Compound; System; Method; Remark; Result
amorphous SiO2 surface bearing 4.1 OH groups per nm²; reaction OH* + MeSH → SMe* + H2O (MeSH = methanethiol), surface cell area 1.45 nm², p = 10 Pa; transition-state theory on HSE06-D3(BJ)//r2SCAN+rVV10; "r2SCAN+rVV10 missed its lab check on sticking probabilities; one patch of a glass that a learned potential made; the adsorbed and transition states count from slightly different forms of the surface; the reference surface relaxed to a lower form; the slab has a lower form"; "log10 of the net turnover frequency in s⁻¹ at 150 °C, neglecting competing reactions -13.6; log10 of the net turnover frequency in s⁻¹ at 250 °C, neglecting competing reactions -11.1; log10 of the net turnover frequency in s⁻¹ at 350 °C, neglecting competing reactions -9.4; log10 of the net turnover frequency in s⁻¹ at 450 °C, neglecting competing reactions -8.1"
Ru(0001), with a full layer of H in fcc hollows; reaction SiMe3(NMe2) → SiMe3* + NMe2* (SiMe3(NMe2) = (dimethylamino)trimethylsilane), 1.01 nm² cell, gas at 10 Pa; transition-state theory on optB88-vdW//r2SCAN+rVV10; "r2SCAN+rVV10 missed its lab check on sticking probabilities; another reaction may be faster; the product can fall back, so it assumes a further step that takes 1 s; with estimated vibrations"; "log10 of the net turnover frequency in s⁻¹ at 150 °C, neglecting competing reactions -21.5; log10 of the net turnover frequency in s⁻¹ at 250 °C, neglecting competing reactions -20.0; log10 of the net turnover frequency in s⁻¹ at 350 °C, neglecting competing reactions -18.9; log10 of the net turnover frequency in s⁻¹ at 450 °C, neglecting competing reactions -18.1"
amorphous Al2O3 with 7.2 OH per nm²; "reaction O-[C3H9Si]* + HfCl4 → O-HfCl3* + [C3H9Si]Cl at a full inhibitor layer of (dimethylamino)trimethylsilane (bound by SiMe3(NMe2) + H* → SiC3H9* + C2H7N; 2.7 per nm²), less one molecule per cell,, 1.11 nm² cell, gas at 10 Pa"; transition-state theory on HSE06-D3(BJ)//r2SCAN+rVV10; "not checked against measurements; one patch of a glass that a learned potential made; the slab has a lower form; with estimated vibrations"; "log10 of the net turnover frequency in s⁻¹ at 150 °C, neglecting competing reactions -9.5; log10 of the net turnover frequency in s⁻¹ at 250 °C, neglecting competing reactions -5.2; log10 of the net turnover frequency in s⁻¹ at 350 °C, neglecting competing reactions -2.2"
clean TiN(100) surface; "reaction Mo(PhEt)2 → Mo(PhEt)* + PhEt* (Mo(PhEt)2 = bis(ethylbenzene)molybdenum) at a full inhibitor layer of trimethoxy(propyl)silane (bound by Si(nPr)(OMe)3 → SiC5H13O2* + CH3O*; 1.7 per nm²), less one molecule per cell,, surface cell area 1.78 nm², p = 10 Pa"; transition-state theory on optB88-vdW//r2SCAN+rVV10; "not checked against measurements; a by-product's leaving isn't counted; a spectator ligand has slipped on or left its metal; an unconfirmed saddle; its electronic state is in doubt; with estimated vibrations"; "log10 of the net turnover frequency in s⁻¹ at 150 °C, neglecting competing reactions -12.1; log10 of the net turnover frequency in s⁻¹ at 250 °C, neglecting competing reactions -10.2; log10 of the net turnover frequency in s⁻¹ at 350 °C, neglecting competing reactions -8.8"
amorphous Ta2O5 surface bearing 4.7 OH groups per nm²; "reaction [C5H13O2Si]* + Ru(tmm)(CO)3 → [C5H13O2Si]Ru(tmm)(CO)2* + CO (Ru(tmm)(CO)3 = tricarbonyl(trimethylenemethane)ruthenium) at a full inhibitor layer of trimethoxy(propyl)silane (bound by Si(nPr)(OMe)3 + H* → SiC5H13O2* + CH4O; 1.6 per nm²), surface cell area 1.27 nm², p = 10 Pa"; transition-state theory on r2SCAN+rVV10; "not checked against measurements; an unconfirmed saddle; one patch of a glass that a learned potential made; the slab has a lower form; with estimated vibrations"; "log10 of the net turnover frequency in s⁻¹ at 150 °C, neglecting competing reactions -15.5; log10 of the net turnover frequency in s⁻¹ at 250 °C, neglecting competing reactions -12.6; log10 of the net turnover frequency in s⁻¹ at 350 °C, neglecting competing reactions -10.7"
amorphous HfO2 with 6.7 OH per nm²; "reaction triazole → C2H2N3* + H* (by N-H scission; triazole = 1,2,4-triazole), 1.19 nm² cell, gas at 10 Pa"; transition-state theory on HSE06-D3(BJ)//r2SCAN+rVV10; "r2SCAN+rVV10 missed its lab check on sticking probabilities; one patch of a glass that a learned potential made; the product can fall back, so it assumes a further step that takes 1 s; with estimated vibrations"; "log10 of the net turnover frequency in s⁻¹ at 150 °C, neglecting competing reactions -3.3; log10 of the net turnover frequency in s⁻¹ at 250 °C, neglecting competing reactions -2.8; log10 of the net turnover frequency in s⁻¹ at 350 °C, neglecting competing reactions -4.0; log10 of the net turnover frequency in s⁻¹ at 450 °C, neglecting competing reactions -5.3"
clean tungsten (110) surface; "reaction Hf(OtBu)4 → Hf(OtBu)3* + OtBu* (Hf(OtBu)4 = tetrakis(tert-butoxo)hafnium) at a full inhibitor layer of (dimethylamino)trimethylsilane (bound by SiMe3(NMe2) → SiC5H14N* + ½ H2; 2.0 per nm²), surface cell area 1.48 nm², p = 10 Pa"; transition-state theory on r2SCAN+rVV10; "not checked against measurements; from a constrained structure, not a true saddle; the final products' energy is unknown; the inhibitors move aside, over an unknown barrier; with estimated vibrations"; "log10 of the net turnover frequency in s⁻¹ at 150 °C, neglecting competing reactions -42.9; log10 of the net turnover frequency in s⁻¹ at 250 °C, neglecting competing reactions -36.1; log10 of the net turnover frequency in s⁻¹ at 350 °C, neglecting competing reactions -31.5"
amorphous Si3N4 with 4.3 NH2 and 4.3 NH per nm², carrying the product of N-H* + Ru(C6H6)(chd) → N-Ru(C6H6)(chd·H)*; reaction Ru(C6H6)(chd·H)* + H2 → RuH(C6H6)* + chd·H2, 1.16 nm² cell, gas at 10 Pa; transition-state theory on HSE06-D3(BJ)//r2SCAN+rVV10; "not checked against measurements; a lower path may exist; a spin crossing wasn't calculated; its edge-sharing tetrahedra may be unusually reactive; one patch of a glass that a learned potential made; other bonds change too; the precursor's own reaction is doubtful; the product can fall back, so it assumes a further step that takes 1 s; the slab has a lower form; with estimated vibrations"; "log10 of the net turnover frequency in s⁻¹ at 150 °C, neglecting competing reactions -4.6; log10 of the net turnover frequency in s⁻¹ at 250 °C, neglecting competing reactions -5.6; log10 of the net turnover frequency in s⁻¹ at 350 °C, neglecting competing reactions -3.9; log10 of the net turnover frequency in s⁻¹ at 450 °C, neglecting competing reactions -2.3"